Simulation summary

r2SCAN meta-GGA run on VWC [P3m1, #156] finished: V–C nearest-neighbor distance = 2.02 Å, W–C nearest-neighbor distance = 2.11 Å
r2SCAN meta-GGA run on TaNb5Ru6 [Immm] finished: average interband ε₂ between 800 and 2500 nm = 41
r²SCAN+rVV10 run on Sn₃Te₂S [C2/c, #15] finished: Sn 5s contribution to N(EF) in states per eV per Sn atom = 0.00, Sn 5p contribution to N(EF) in states per eV per Sn atom = 0.003, Te 5s contribution to N(EF) in states per eV per Te atom = 0.001, Te 5p contribution to N(EF) in states per eV per Te atom = 0.001, S 3p contribution to N(EF) in states per eV per S atom = 0.00
r²SCAN+U run on NiPtSnO₆ [P4₂nm, #102] finished: bulk modulus B = 160 GPa
r2SCAN meta-GGA run on La₂RuRhP₂O₂ [P4̄m2, #115] finished: rhodium 4d occupation number per atom = 8.3, centre of gravity of the occupied Rh 4d states with respect to the Fermi energy = -3.81 eV, phosphorus 3p occupation number per atom = 3.5, centre of gravity of the occupied P 3p states with respect to the Fermi energy = -4.59 eV, oxygen 2p occupation number per atom = 4.6, centre of gravity of the occupied O 2p states with respect to the Fermi energy = -4.24 eV
r²SCAN shifted to the HSE06 gap run on K₄SnSb₂F₁₄ [P1̄, #2] finished: refractive index (589 nm, 51° from c) = 1.51, refractive index n at 11° from [100] (λ = 589 nm) = 1.54, refractive index (589 nm, 41° from c) = 1.55
r²SCAN+U+rVV10 run on K₂WOCl₅ [I4mm, #107] finished: atomic volume = 24.8 Å3/atom
r2SCAN meta-GGA run on Tl₂SrF₈ [C2/m, #12] finished: energy above hull (E_hull) = 0.0 meV/atom, cohesion energy = 3.82 eV atom⁻¹, density = 7.53 g/cm^3, DFT+SOC formation energy = -2.617 eV atom⁻¹
r2SCAN meta-GGA run on Hf₂SnB [P6₃/mmc, #194] finished: principal EFG component Vzz at the Hf site = 8.97 ×10²¹ V/m², Hf-site field-gradient asymmetry parameter = 0.00, unsigned quadrupole coupling constant (QCC) of Hf = 731 MHz, frequency of the uppermost Hf NQR line = 157 MHz, principal EFG component Vzz at the Sn site = -32.8 ×10²¹ V/m², Sn-site field-gradient asymmetry parameter = 0.00
r2SCAN meta-GGA run on HoCuSb₂ [P4/nmm, #129] finished: antimony 5p occupation number per atom = 3.6, centre of gravity of the occupied Sb 5p states with respect to the Fermi energy = -3.31 eV
r2SCAN meta-GGA run on Sc₆RhBi₂ [P6̄2m, #189] finished: Rh local moment = 0.16 μ_B
r2SCAN meta-GGA run on Ca₂CuScO₃Se [P4/nmm, #129] finished: mean net atomic charge of Ca from Bader analysis = 1.57 e, mean net atomic charge of Cu from Bader analysis = 0.34 e, mean net atomic charge of Sc from Bader analysis = 2.00 e, mean net atomic charge of O from Bader analysis = -1.46 e, mean net atomic charge of Se from Bader analysis = -1.10 e
r²SCAN+rVV10 run on ordered NiPSe₁.₅S₁.₅ [P1, #1] finished: nickel 3d occupation number per atom = 8.5, Ni 3d-band center vs. VBM (occupied states) = -2.23 eV, phosphorus 3p occupation number per atom = 3.0, selenium 4p occupation number per atom = 4.4, Se 4p-band center vs. VBM (occupied states) = -2.89 eV, sulfur 3p occupation number per atom = 4.6
r2SCAN meta-GGA run on Pd₃PtZn [C2/c, #15] finished: density of states at the Fermi energy = 1.15 per eV per atom
r2SCAN meta-GGA run on NaIn₃S₅ [Pbam, #55] finished: bulk modulus B = 57 GPa
r2SCAN meta-GGA run on La3GaSn6 [Cmmm] finished: principal EFG component Vzz at the Ga site = 5.51 ×10²¹ V/m², Ga-site field-gradient asymmetry parameter = 0.06, unsigned quadrupole coupling constant (QCC) of Ga = 22.8 MHz, frequency of the uppermost Ga NQR line = 11.4 MHz